DFT results

Within transition-state theory on HSE06-D3(BJ)//r2SCAN+rVV10 with a ωB97M-V cluster correction, the etch step (*O)SiF3 + HF(g) → *OH + SiF4(g) (HF breaking the last Si-O back bond) on single-silanol-terminated (101) surface of α-cristobalite SiO$_{2}$ with a hydroxyl density of 4.9 nm⁻² (in-plane cell area of 1.63 nm²) (remark: r2SCAN+rVV10 missed its lab check on barriers) is found to have a log10 of the forward rate per vacant site (s⁻¹) from the gas at a reactant partial pressure of 1 Torr and 25 °C of -9.4, a log10 of the forward rate per vacant site (s⁻¹) from the gas at a reactant partial pressure of 1 Torr and 250 °C of -4.4, a log10 of the forward rate per vacant site (s⁻¹) from the gas at a reactant partial pressure of 1 Torr and 600 °C of -1.7, a log10 k (k in s⁻¹, reaction from the adsorbed state, 25 °C) of -8.1, a log10 k (k in s⁻¹, reaction from the adsorbed state, 250 °C) of 0.6 and a log10 k (k in s⁻¹, reaction from the adsorbed state, 600 °C) of 5.2.
The reaction Si-H* + HfBr4 → Si-HfBr3* + HBr (ligand exchange on a hydrogen-ended surface) on Si(100) (2×1) surface with two H per dimer, one on each dimer atom (surface supercell of 1.18 nm²) was studied in transition-state theory on rev-vdW-DF2//r2SCAN+rVV10 (remark: not checked against measurements; the products lie above the transition state), where its log10 of the rate in s⁻¹ per unoccupied site for gas-phase reactant at 1 Torr crossing the barrier at 100 °C equals -15.6, its log10 of the rate in s⁻¹ per unoccupied site for gas-phase reactant at 1 Torr crossing the barrier at 200 °C equals -12.0, its log10 of the rate in s⁻¹ per unoccupied site for gas-phase reactant at 1 Torr crossing the barrier at 300 °C equals -9.7, its log10 of the rate in s⁻¹ per unoccupied site for gas-phase reactant at 1 Torr crossing the barrier at 400 °C equals -8.0, its log10 of the surface reaction rate constant in s⁻¹, starting from the adsorbed state, at 100 °C equals -8.3 and its log10 of the surface reaction rate constant in s⁻¹, starting from the adsorbed state, at 200 °C equals -3.7.